* WMoCSi (P3m1, trigonal): GGA-PBEsol ΔHf -0.12 eV/atom
* TiCuAl (I4mm, tetragonal): GGA-PBEsol ΔHf -0.30 eV/atom